First-principles data

r²SCAN+DMFT at 600 K with a fixed double counting gives RuCoMn6 (P4/mmm) (double counting: fixed, bands: r2scan, kelvin: 600) a DMFT magnetic-ion character of the band-edge states (lesser of the two edge values, 0 if there is no gap or a broad band defines it) of 0.00 % and a site-averaged persistent magnetic moment μ_Mn in DMFT of 3.00 μ_B.